Computed values

PET-OMAD-S (machine-learned potential) predicts that Ti2MoRu3 (P4/mmm, tetragonal) has a bulk modulus of 236 GPa.
PBEsol predicts that Ba2Ca3As2O2 (I4/mmm, tetragonal) has a bulk modulus of 48 GPa.
PET-OMat-S (machine-learned potential) predicts that V2SnGeH2 (Pmm2, orthorhombic) has a bulk modulus of 125 GPa.
PET-OMat-S (machine-learned potential) predicts that RuV2NbO8 (Cm, monoclinic) has a bulk modulus of 154 GPa.
GFN1-xTB (tight binding) gives Ti4NbN5 (R-3m, rhombohedral) a bulk modulus of 233 GPa.
PET-MAD-S 1.6 (machine-learned potential) gives Pb2CGe (R3m, rhombohedral) a bulk modulus of 54 GPa.
r2SCAN gives Sr2GaSbO6 (P4/mmm, tetragonal) a bulk modulus of 163 GPa.
PBEsol gives ZrWC2 (P-6m2, hexagonal) a bulk modulus of 281 GPa.
PET-OMat-S (machine-learned potential) gives In2GaAl3N6 (Cm) a bulk modulus of 159 GPa.
PET-OMAD-S (machine-learned potential) predicts that Sn2GePb (P3m1) has a bulk modulus of 40 GPa.
PBE+D3(BJ) predicts that ordered GaTe0.5Se0.5 (R3m, rhombohedral) has a bulk modulus of 29 GPa.
LDA predicts that β-SiC has a bulk modulus of 230 GPa. Measurements on it find a bulk modulus of 227 GPa (3C, Raman).
MACE-MPA-0 (machine-learned potential) gives Mn2GaAlIn2 (P4mm, tetragonal) (remark: not the ground state) a bulk modulus of 64 GPa.
PBE gives CuRhAl (Pmmm, orthorhombic) a bulk modulus of 125 GPa.
r2SCAN predicts that CdZnSe2 (P3m1) has a bulk modulus of 57 GPa.
PBE+D3(BJ) gives Ag2Bi3 (P-3m1) a bulk modulus of 62 GPa.